We ran vdW-DF3-opt2 on the (100) IrPt surface [P4/nmm, tetragonal] (6.8 Å film) (remark: doubtful: it includes the strain energy of another functional's geometry) and found that its E_surf is 2.78 J/m2.
When Ag_Pd in Cu2Hf2Pd [P4/mbm, tetragonal] (1 in 6) is calculated with GGA-PBEsol, the ΔE_sub is 1.01 eV.
When the (110) surface of Sr4Cu2Al3 [C2/m] (7.8 Å film) is calculated with HSEsol, the electronic DOS in a window of about ±0.2 eV centered on the Fermi energy is 0.664 states/eV per atom.
We ran OFR2 on Al3NiTi12 [P4/mmm, tetragonal] and found that its electronic DOS in a window of about ±0.4 eV centered on the Fermi energy is 1.241 states/eV per atom.
When the (11-20) ordered ZnW0.5Mo0.5N2 surface [P-6m2, hexagonal] (5.8 Å film) is calculated with r²SCAN, the work function is 4.00 eV.
We ran GGA-PBEsol on a thin film exposing the (110) face of SnZr8 (about 14 Å thick ({100} on the underlying cubic axes), with Hf for the outermost Zr) and found that its average nearest-neighbour interatomic distance is 3.032 angstrom, its distance between the outermost atomic planes is 11.11 angstrom and its first-neighbor distance from a substitutional site to the film's host atoms is 2.973 angstrom.
We ran GW (G0W0 from r2SCAN) on neutral v_Se (site 3 of 6) in ordered WSe1.5Te0.5 [P3m1, trigonal] (36-atom cell) (remark: doubtful) and found that its theoretical largest gap near EF is 0.400 eV.
When the (10-10) F6Li2Nb surface [P-31m, trigonal] (12.8 Å film) is calculated with HSE, the theoretical electronic band gap is 0.00 eV.